First-principles data

Compound, Symmetry, Case, Theory, Remark, Result
Ba4Ru3O10, Cmce, "P substituting for O (site 1 of 4), 1 in 20", DFT (r2SCAN), -, density of states within about 0.4 eV of the Fermi level 0.365 states/eV per atom; spin polarisation near the Fermi level -38.58 %; net spin moment of the cell 5 μB; largest spin moment on one atom 0.836 μB
Mo5B2P, No. 69, -, DFT (LDA), -, density of states within about 0.4 eV of the Fermi level 0.647 states/eV per atom
CaIr2Al9, No. 191, -, r2SCAN+D3(BJ)-ATM, -, density of states within about 0.4 eV of the Fermi level 0.163 states/eV per atom
WCr4, No. 87, "neutral H at an interstitial site, periodic cell with 25 atoms", DFT (PBEsol), -, density of states within about 0.4 eV of the Fermi level 0.789 states/eV per atom
ScZrAuZn, P4mm, "Ta substituting for Zr, 1 in 8", hybrid DFT (HSE06), -, density of states within about 0.4 eV of the Fermi level 0.609 states/eV per atom
Zr6RuInSi, No. 174, -, BLYP, -, density of states within about 0.4 eV of the Fermi level 1.150 states/eV per atom; energy of mixing from Zr6RuSi2 and Zr6RuIn2 in the P-62m structure -11.55 meV/atom
Ti4TaNb3C8, No. 12, "neutral vacancy on the Ti sublattice (site 2 of 2), periodic cell with 48 atoms", r2SCAN+SOC, -, density of states within about 0.4 eV of the Fermi level 0.262 states/eV per atom
Sr4Zn, No. 139, -, DFT (PBEsol), -, density of states within about 0.4 eV of the Fermi level 1.085 states/eV per atom; shear modulus (Hill average) 11.27 GPa; Young's modulus (Hill average) 27.58 GPa; elastic constant C11 38.57 GPa; elastic constant C12 1.37 GPa; elastic constant C13 10.61 GPa
RhBiS2, No. 166, -, DFT (LDA), -, density of states within about 0.4 eV of the Fermi level 0.285 states/eV per atom
Cr3Co, Pm-3n, -, SOGGA11, -, density of states within about 0.4 eV of the Fermi level 1.472 states/eV per atom; spin polarisation near the Fermi level -0.11 %; largest spin moment on one atom 0.544 μB
La2AsSb, No. 194, -, r2SCAN+D3(BJ)-ATM, -, density of states within about 0.4 eV of the Fermi level 0.161 states/eV per atom
ZrNb3Al2C2, P3m1, -, DFT (PBEsol), -, density of states within about 0.4 eV of the Fermi level 0.365 states/eV per atom
Sc2IrCu, No. 225, "neutral vacancy on the Cu sublattice, periodic cell with 32 atoms", r2SCAN+SOC, -, density of states within about 0.4 eV of the Fermi level 0.553 states/eV per atom
TiTa5Ge3, No. 146, -, MS1, -, density of states within about 0.4 eV of the Fermi level 0.502 states/eV per atom
ReMoAu10, No. 44, -, hybrid DFT (HSE06), -, density of states within about 0.4 eV of the Fermi level 0.392 states/eV per atom; spin polarisation near the Fermi level -1.63 %; largest spin moment on one atom 2.691 μB
V3WMn4, No. 47, "neutral vacancy on the vanadium sublattice (14-fold site), periodic cell with 32 atoms", DFT (r2SCAN), -, density of states within about 0.4 eV of the Fermi level 0.513 states/eV per atom
AgCu2, No. 12, "neutral Cu on the Ag site (12-fold site), periodic cell with 36 atoms", DFT (PBEsol), doubtful: it relaxed to a cell whose proportions differ from the given one's by over 8%, density of states within about 0.4 eV of the Fermi level 0.303 states/eV per atom
HfZrCS, No. 160, "neutral vacancy on the C sublattice, periodic cell with 28 atoms", HISS+SOC, -, density of states within about 0.4 eV of the Fermi level 0.249 states/eV per atom
Mn2Ni3Ge, R-3m, -, hybrid DFT (HSE06), -, density of states within about 0.4 eV of the Fermi level 0.342 states/eV per atom; spin polarisation near the Fermi level -26.52 %; largest spin moment on one atom 4.268 μB
In5Ga2As2Sb5, R3m, "neutral In vacancy (site 4 of 5), 42-atom cell", TM, -, density of states within about 0.4 eV of the Fermi level 0.216 states/eV per atom
K2ScRuO6, No. 225, "neutral Sc on the Ru site, periodic cell with 40 atoms", optB86b-vdW, -, density of states within about 0.4 eV of the Fermi level 0.532 states/eV per atom
HfTa2Nb2C5, No. 12, "substitutional Si on the C site (next to 1 Hf, 2 Nb and 3 Ta), 1 out of 15", hybrid DFT (HSE06), -, density of states within about 0.4 eV of the Fermi level 0.261 states/eV per atom
Fe4Pt4Ni5, No. 2, "neutral Pt on the Fe site, periodic cell with 26 atoms", DFT (PBEsol), doubtful: it relaxed to a cell whose proportions differ from the given one's by over 8%, density of states within about 0.4 eV of the Fermi level 0.932 states/eV per atom; spin polarisation near the Fermi level -41.26 %; net spin moment of the cell 29.89 μB; largest spin moment on one atom 2.955 μB
tetragonal iron hemiboride, No. 140, "substitutional C on the B site, 1 out of 8", mBEEF, -, density of states within about 0.4 eV of the Fermi level 0.471 states/eV per atom; spin polarisation near the Fermi level -43.70 %; net spin moment of the cell 36.67 μB; largest spin moment on one atom 2.453 μB
La7In, Fm-3m, "neutral In vacancy, 32-atom cell", DFT (LDA), -, density of states within about 0.4 eV of the Fermi level 1.270 states/eV per atom
InGa5N4As2, Cm, "neutral N vacancy (site 2 of 4), 36-atom cell", hybrid DFT (HSE06), -, density of states within about 0.4 eV of the Fermi level 0.088 states/eV per atom
Ag5Al4, No. 139, -, DFT (PBEsol), -, density of states within about 0.4 eV of the Fermi level 0.272 states/eV per atom
Au2InSn2Sb, R3m, "neutral Sb vacancy, 24-atom cell", DFT (PBEsol), -, density of states within about 0.4 eV of the Fermi level 0.423 states/eV per atom
Sc3AgAl3Ge2, No. 157, "neutral Sc on the Al site, periodic cell with 27 atoms", SOGGA, -, density of states within about 0.4 eV of the Fermi level 0.578 states/eV per atom
Zr4O, No. 221, -, DFT (LDA), -, density of states within about 0.4 eV of the Fermi level 0.866 states/eV per atom
Ta2Mo2S7Te, No. 156, "neutral Ta on the Mo site (site 2 of 2), periodic cell with 36 atoms", HSE12s, -, density of states within about 0.4 eV of the Fermi level 0.394 states/eV per atom
Nb3Zr3GeSi2, No. 189, -, DFT (r2SCAN), -, density of states within about 0.4 eV of the Fermi level 0.587 states/eV per atom